First-principles data

SevenNet-l3i5 (machine-learned potential) predicts that Fe₃Sb (Pm-3m) has a lowest ω_opt(Γ) (< 0 if imaginary) of 61.07 cm⁻¹.